First-principles data

formula; case; theory; remark; quadrupole coupling C_Q of ⁷¹Ga [MHz]
amorphous InGaZnO_x (In/Ga/Zn molar ratio 4/2/3); "Ga atom (bonded to 5 O; 3.56 Å from the defect) at an O vacancy holding one H (charge +1; as H on metal; the missing O was bonded to 1 In, 1 Ga and 1 Zn; nearest metals Ga at 1.9 Å, Zn at 2.3 Å, In at 2.6 Å, Zn at 3.0 Å and In at 3.5 Å)"; LAK on r2SCAN geometries; "such values missed their lab check; a learned potential made the glass"; 19.1